Calculated properties

According to r²SCAN+rVV10//rev-vdW-DF2, H2 adsorbed on Al/Sc-terminated Al3Sc(111) precovered with 10.3 H per nm² (1.16 nm² cell) (remark: the same calculation in rev-vdW-DF2 missed its lab check on clean surfaces) has an adsorption energy (negative if bound) of -0.13 eV and a change in adsorption energy from the clean surface (positive if weaker) of 0.17 eV.
At the RPBE-D3//r²SCAN+rVV10 level, Ga(NMe2)3 adsorbed on hydroxylated wurtzite ZnO(10-10), with 3.0 terminal OH, 3.0 bridging OH and 3.0 H2O per nm² (adsorbed as the whole molecule, 0.75 per square nanometre) (remark: not checked against measurements; counts from the monomer, though the vapour can be largely dimers; at best metastable, as a reacted form is lower in r2SCAN+rVV10; a bond of the surface opens) shows an adsorption energy (negative if bound) of -1.57 eV.
According to rev-vdW-DF2//r²SCAN+rVV10, MeNH2 adsorbed on bare anatase TiO2(101) (adsorbed as the whole molecule, 0.86 per square nanometre) has an adsorption energy (negative if bound) of -1.32 eV.
According to optB88-vdW//rev-vdW-DF2, H₂ on Al/Rh-terminated RhAl(110) (remark: the same calculation in rev-vdW-DF2 missed its lab check) has an adsorption energy (negative if bound) of -0.41 eV.
At the RPA+rSE@PBEsol//r²SCAN+rVV10 level, SiCl₄ adsorbed on the α-quartz SiO₂ (0001) surface (9.7 geminal silanols nm⁻²) (adsorbed as the whole molecule, 0.70 per square nanometre) (remark: not checked against measurements) shows an adsorption energy (negative if bound) of -0.33 eV.
According to HSE06-D3//r²SCAN+rVV10, atomic H adsorbed on diamond(100)-(2×1), with one H on each dimer atom (surface coverage 0.99 /nm²) (remark: not checked against measurements) has an adsorption energy (negative if bound) of -0.03 eV and an adsorption energy (against half a free H2 molecule) of 2.24 eV.
At the r²SCAN+rVV10//rev-vdW-DF2 level, CO_ads on platinum (111) (remark: the same calculation in rev-vdW-DF2 missed its lab check) shows an adsorption energy (negative if bound) of -2.15 eV and a formation energy (against CH4(g), H2O(g) and H2(g)) of 0.92 eV.
According to rev-vdW-DF2, Ru(dmbd)(CO)3 adsorbed on Ru(0001) precovered with 7.5 O per nm² (1.59 nm² cell, dmbd: 2,3-dimethylbutadiene) (remark: this method missed its lab check on clean surfaces; an adsorbed state may be short-lived) has an adsorption energy (negative if bound) of -2.45 eV.